First-principles data

r²SCAN run on hexagonal NaGaPH (#186) finished: computed smallest direct gap = 2.718 eV
LDA run on rhombohedral perovskite potassium niobate finished: computed smallest direct gap = 2.988 eV
r²SCAN run on Li2ZnTi3O8 (P213), +1.6% biaxial strain in the (001) plane finished: computed smallest direct gap = 3.659 eV
rMGGAC run on face-centered cubic argon, external pressure of 4 GPa finished: computed smallest direct gap = 10.97 eV [experiment: Ar (solid, Fm-3m) at ambient pressure: band gap = 14.3 eV (solid, not at room temperature)]
HSE06 run on trigonal In₃Al₃As₂Sb₄ (#156) finished: computed smallest direct gap = 0.222 eV
HSE06 run on Sn3O4 (P21/c), -3% biaxial strain in the (100) plane finished: computed smallest direct gap = 2.603 eV
DSH run on monoclinic Mg₂PbZnTe₄ (#8) finished: computed smallest direct gap = 2.362 eV
vdW-DF-C09 run on rhombohedral Cd₅Hg₂Te₇ (#160) finished: computed smallest direct gap = 0.157 eV